Simulation summary

Sn8La2Mg (space group Cmmm), point defect Ga(Sn) (site 2 of 3), 1 in 24
functional: DFT (PBEsol)
near-Fermi-level density of states (DOS, window half-width ≈ 0.4 eV): 0.542 states/eV per atom

Al6CuTa (space group P4/mmm), point defect Mn(Cu), 1 in 4
functional: SCAN+rVV10
near-Fermi-level density of states (DOS, window half-width ≈ 0.4 eV): 0.457 states/eV per atom

W5NbTa2 (space group Pmm2), neutral point defect W(Nb), 32-atom cell
functional: DFT (PBEsol)
near-Fermi-level density of states (DOS, window half-width ≈ 0.4 eV): 0.758 states/eV per atom

Bi2O2Te (space group I4/mmm)
functional: PBEsol+D3(BJ)
near-Fermi-level density of states (DOS, window half-width ≈ 0.4 eV): 0.076 states/eV per atom

D019 Ir3Mo
functional: vdW-DF-cx
near-Fermi-level density of states (DOS, window half-width ≈ 0.4 eV): 0.643 states/eV per atom

CuLa2Si2 (space group C2/m), point defect Sb(Si) (3-fold site), 1 in 12
functional: r2SCAN+SOC
near-Fermi-level density of states (DOS, window half-width ≈ 0.4 eV): 0.575 states/eV per atom

Fe2UCSi (space group Cmcm), point defect Ge(Si), 25% Ge
functional: DFT (PBEsol)
near-Fermi-level density of states (DOS, window half-width ≈ 0.4 eV): 1.336 states/eV per atom
spin polarization ratio near the Fermi energy: 18.99 %
cell spin magnetic moment: 3.195 μ_B
maximum local spin moment: 0.760 μ_B

L12 TiIr3 (space group Pm-3m), As substituting for Ir, 1 in 24
functional: DFT (r2SCAN)
near-Fermi-level density of states (DOS, window half-width ≈ 0.4 eV): 0.568 states/eV per atom

Mg8YZn4 (space group I4/mmm)
functional: HSE12s
near-Fermi-level density of states (DOS, window half-width ≈ 0.4 eV): 0.310 states/eV per atom

La6CoZn2 (space group P-62m), Ga substituting for Zn, 1 in 6
functional: hybrid DFT (HSE06)
near-Fermi-level density of states (DOS, window half-width ≈ 0.4 eV): 0.963 states/eV per atom

AlYGe (space group I4/mmm), neutral point defect Ge(Al), 30-atom cell
functional: r2SCAN+rVV10
near-Fermi-level density of states (DOS, window half-width ≈ 0.4 eV): 0.386 states/eV per atom

Hf4SiN2 (space group Cmcm), neutral point defect V(Si), 42-atom cell
functional: hybrid DFT (HSE06)
near-Fermi-level density of states (DOS, window half-width ≈ 0.4 eV): 0.298 states/eV per atom